First-principles data

| compound | system | theory | remark | shortest Ti–O bond length [angstrom] | maximum bond distance r_max(Ti–O) [angstrom] |
|---|---|---|---|---|---|
| (001)-oriented anatase TiO₂ after surface hydroxylation (4.7 × 10¹⁴ terminal OH groups/cm²) | surface Ti atom (bonded to 6 O; 1.5 Å below the adsorbate-free surface's top heavy atom) beside intact adsorbed Si(nPr)Cl3, adsorbate coverage of 0.78 per nm² | r²SCAN+rVV10 | the real surface's full reconstruction is left out | 1.81 | 2.15 |